DFT results

| compound | space group | functional | remark | volume [Å³/atom] |
|---|---|---|---|---|
| Ti2V2C3 | C2/m, no. 12 | r²SCAN | - | 10.8 |
| MnPt5Ni6 | Cmmm | GGA-PBEsol | - | 12.6 |
| HfRhZn2 | Cmm2, no. 35 | PET-MAD-S 1.6 (machine-learned potential) | doubtful: it relaxed to a cell whose proportions differ from the given one's by over 8% | 15.9 |
| CaLa2Zn3 | P4/mmm | LDA | - | 23.7 |
| Hf5ZrRuS | P1 | GGA-PBEsol | - | 19.8 |
| Ti7NbMo2Ni2 | I4mm, no. 107 | HSE | - | 15.3 |
| Ba2Pt4InSn | P-3m1, no. 164 | r2SCAN+SOC | - | 26.0 |
| Co3NiCu4 | Fmm2, no. 42 | EAM (force field) | - | 11.5 |
| CdZn2O3 | I4/mmm | GGA-PBEsol | - | 11.0 |
| LuTlPo2 | R-3m, no. 166 | GGA-PBEsol | - | 34.2 |
| CuHg3Co4S8 | R-3m, no. 166 | PET-OMat-S (machine-learned potential) | - | 18.1 |
| La5CoSn | P4/mmm, no. 123 | GGA-PBEsol | - | 27.9 |
| ordered In0.8Al0.2P0.2Sb0.8 | Imm2, no. 44 | r²SCAN | - | 31.8 |
| YPd6Sb | P4/mmm, no. 123 | PET-OMAD-S (machine-learned potential) | - | 16.2 |
| ordered Ga0.8In0.2As0.2P0.8 | C2, no. 5 | GGA-PBEsol | - | 21.6 |
| CuInSn | R-3m | GGA-PBEsol | - | 21.0 |